{"formula": "gas-phase reaction SbMeCl2 → SbCl2 + Me", "xc": "r2SCAN-D4//PBE0-D3(BJ)", "ΔH_diss(298 K) of the bond [kJ mol⁻¹]": 227.7}
{"formula": "gas-phase reaction ZnEt2(NCMe) → ZnEt2 + MeCN", "case": "NCMe: acetonitrile", "xc": "CCSD(T)//PBE0-D3(BJ)", "remark": "not checked against measurements; a ligand is only loosely held", "ΔH_diss(298 K) of the bond [kJ mol⁻¹]": 20.1}
{"formula": "the gas-phase reaction NbCl → Nb + Cl", "xc": "r2SCAN-D4//PBE0-D3(BJ)", "remark": "not checked against measurements; spin-orbit coupling is treated only roughly", "ΔH_diss(298 K) of the bond [kJ mol⁻¹]": 434.5}
{"formula": "the gas-phase reaction Hf(SH)4 → Hf(SH)3 + SH", "xc": "PBE0-D3(BJ)", "remark": "not checked against measurements", "ΔH_diss(298 K) of the bond [kJ mol⁻¹]": 396.3, "reaction entropy change at 298 K, 1 bar [J/(mol K)]": 168}
{"formula": "gas-phase reaction Mo(MeCp)(CO)2(NO) → Mo(CO)2(NO) + MeCp", "xc": "PBE0-D3(BJ)", "remark": "not checked against measurements", "ΔH_diss(298 K) of the bond [kJ mol⁻¹]": 476.7, "reaction entropy change at 298 K, 1 bar [J/(mol K)]": 215}
{"formula": "the gas-phase reaction GaHI2 → GaHI + I", "xc": "ωB97M(2)//PBE0-D3(BJ)", "remark": "not checked against measurements", "ΔH_diss(298 K) of the bond [kJ mol⁻¹]": 297.2}
{"formula": "gas-phase reaction MgCp2(OH2) → MgCp2 + H2O", "xc": "r2SCAN-D4//PBE0-D3(BJ)", "remark": "not checked against measurements", "ΔH_diss(298 K) of the bond [kJ mol⁻¹]": 25.3}
{"formula": "the gas-phase reaction CI2 → CI + I", "xc": "ωB97M(2)//PBE0-D3(BJ)", "ΔH_diss(298 K) of the bond [kJ mol⁻¹]": 197.8}
{"formula": "gas-phase reaction Si(CF3)(NMe2)3 → Si(NMe2)3 + CF3", "xc": "r2SCAN-D4//PBE0-D3(BJ)", "ΔH_diss(298 K) of the bond [kJ mol⁻¹]": 353.6}
{"formula": "gas-phase reaction Ti(NH2)(OMe)3 → Ti(NH2)(OMe)2 + OMe", "xc": "ωB97M(2)//PBE0-D3(BJ)", "remark": "not checked against measurements", "ΔH_diss(298 K) of the bond [kJ mol⁻¹]": 394.5}
{"formula": "gas-phase reaction Cu(OAc) → Cu + OAc", "xc": "r2SCAN-D4//PBE0-D3(BJ)", "remark": "not checked against measurements", "ΔH_diss(298 K) of the bond [kJ mol⁻¹]": 308.7}
{"formula": "gas-phase reaction Sr(dmp)2 → Sr(dmp) + dmp", "case": "dmp: 3-dimethylaminopropyl", "xc": "ωB97M(2)//PBE0-D3(BJ)", "remark": "not checked against measurements", "ΔH_diss(298 K) of the bond [kJ mol⁻¹]": 242.5}